First-principles data

Crystal; Symmetry; System; Functional; Result
cubic Sc2O3; Ia-3; Al on Sc's site next to Al on Sc's site, charge +1, C1 symmetry; HSE06 at r²SCAN's lattice; "mean distance from Al to 3 O neighbours (for the defect's Al with the shorter distance to its nearest O) 1.883 Å; mean distance from Al to 5 O neighbours (for the defect's Al with the longer distance to its nearest O) 1.953 Å"
HfSiO4; I41/amd; Al on Si's site next to a vacancy of O, charge +1, Cs symmetry; RPBE at r²SCAN's lattice; mean distance from Al to 3 O neighbours (for the defect's Al) 1.714 Å